According to vdW-DF-cx, ordered Bi2Se0.5S2.5 in P21/m, no. 11 has a mean electron effective mass of 0.29 m_e.

At the HSE06+D3(BJ) level, In3P2Sb in Imm2, no. 44 shows a calculated band gap of 0.64 eV.

According to r²SCAN, AlB2-type titanium diboride (remark: without LO-TO splitting) has a highest zone-center phonon frequency of 894 cm-1.

According to PBE0@PBE, a 2D sheet of ordered InSe0.5S0.5 (uniaxially strained in-plane by +2%, normal to a shortest lattice vector) has a calculated smallest direct gap of 3.201 eV.

At the PET-OMat-S (machine-learned potential) level, PtNiTe2 in P-3m1, no. 164 shows a formation energy of -0.22 eV/atom.

At the TPSS level, Li4RuIrO6 in C2, no. 5 (ε_biax = +0.8% in the (010) plane) shows a net magnetic moment of 0.25 μB/atom.

According to PW91, a 2D sheet of GeIn2S2Te2 (keeping the GeBi2S2Te2 lattice) has a density of states within about 0.2 eV of the Fermi level of 0.262 states/eV per atom.

According to PBE, Al3PAs2 in Imm2, no. 44 (-1% axial strain in the [100] direction) has a calculated band gap of 1.39 eV.

At the PBEsol level, MoV3Se8 in C2/m (-2.4% biaxial strain in the (001) plane) shows a density of states within about 0.4 eV of the Fermi level of 0.615 states/eV per atom, a spin polarisation near the Fermi level of 0.02 %, a largest spin moment on one atom of 0.989 μB, an energy relative to the unstrained cell of 13.23 meV/atom and a mean in-plane stress, positive in tension of -4.895 GPa.

According to r²SCAN+D3(BJ), ordered In0.5Ga0.5Se in P3m1, no. 156 (ε_biax = +0.75% in the (0001) plane) has a lattice constant a of 3.909 Å, a lattice constant c of 32.98 Å, a density of 5.213 g/cm³, a mean distance to the nearest neighbour of 2.553 Å, a shortest distance from Se to its first shell of neighbours of 2.503 Å and a longest distance from Se to its first shell of neighbours of 2.619 Å.

At the LDA level, ordered In0.5Al0.5As0.5P0.5 in R3m, no. 160 shows a lowest optical phonon at the zone centre (negative if imaginary) of 68.01 cm⁻¹.

According to PBEsol, Mn3Co3In2 in P-4m2, no. 115 (remark: doubtful) has a spin polarisation near the Fermi level of -49.99 %.